transition-state theory on r2SCAN+rVV10 (no better than guessing on published processes) gives the initial uptake of MoCl5 after the inhibitor bis(dimethylamino)dimethylsilane (100 Pa; a full layer wherever it stays) on clean Co(0001) vs. amorphous SiO2 with 4.1 OH/nm² (precursor pressure at the surface 10 Pa) (remark: this method missed its lab check on sticking probabilities; first steps on ideal surfaces, not a film's selectivity; one patch of a glass that a learned potential made; the slab has a lower form; this approach missed its lab check on selectivity) a log10 of the relative uptake rate on Co(0001) versus SiO2 at 250 °C of 6.8.